First-principles data

* ZrTi3PdAu intermetallic (space group I4/mmm): hybrid DFT (HSE06) (remark: doubtful: it relaxed to a cell whose proportions differ from the given one's by over 8%) volume per atom 17.5 Å³/atom
* lithium lutetium telluride (LiLuTe2) (space group R-3m): hybrid DFT (HSE06) volume per atom 27.7 Å³/atom
* Ni4Co2AuIn3 intermetallic (space group Pm): hybrid DFT (HSE06) (remark: doubtful) volume per atom 16.2 Å³/atom
* zirconium vanadium antimonide (Zr6VSb2) (space group P-62m): DFT-PBEsol volume per atom 21.1 Å³/atom
* barium nickel phosphide (BaNi2P3) (space group P21/c): DFT-PBEsol volume per atom 19.2 Å³/atom
* Rh3Ga intermetallic (space group Pm-3m): PET-OMat-S (machine-learned potential) volume per atom 14.2 Å³/atom
* Mg2Cd2S3Se (space group Pmmm): SOGGA11 volume per atom 19.9 Å³/atom
* scandium manganese phosphide (ScMn4P2) (space group P42/mnm): SevenNet-l3i5 (machine-learned potential) volume per atom 12.4 Å³/atom
* Mg2YIn3 intermetallic (space group Cmmm): PET-OMAD-S (machine-learned potential) volume per atom 23.0 Å³/atom
* Al2BP3 (space group Imm2): hybrid DFT (HSE06) volume per atom 17.2 Å³/atom
* Sc4PN3 (space group Pm-3m): PET-OMat-S (machine-learned potential) volume per atom 13.5 Å³/atom
* YZnAsO (space group R-3m): DFT (r2SCAN) volume per atom 17.4 Å³/atom